First-principles data

Q: What does transition-state theory on r²SCAN+rVV10 (no better than guessing on published processes) give for the initial uptake of trimethylaluminium after the inhibitor acetic acid (100 Pa; a full layer wherever it stays) on clean copper (111) versus OH-terminated amorphous SiO2 (4.1 OH/nm²) (partial pressure of the precursor: 10 Pa) (remark: this method missed its lab check on sticking probabilities; first steps on ideal surfaces, not a film's selectivity; one patch of a glass that a learned potential made; the limits are for a further step that takes 1 s or no time; the slab has a lower form; this approach missed its lab check on selectivity; uptake on Cu(111) is rough; uptake on SiO2 may be too low)?
A: The lower limit of log10 of the uptake-rate ratio Cu(111)/SiO2 at 150 °C is -3.1 and the upper bound of log_10(r_Cu(111)/r_SiO2), r = uptake rate, at 150 °C is 0.4.